Simulation summary

DD-r2SCAN run on β-gallia, Ti_Ga–V_O pair, mean bond lengths 2.00 Å to the 6 O neighbours of the Ga site and 2.01 Å to the 4 Ga neighbours of the O site, net magnetization 0 μB at charge +3 and 1 μB at charge +2 (remark: one charge is never the lowest (negative U); the pair isn't bound at some charges; such values missed their lab check) finished: Eem for electron capture at q = +3 (vertical, if radiative) = 1.02 eV, vertical photoionization energy for electron emission from charge state +2 = 3.34 eV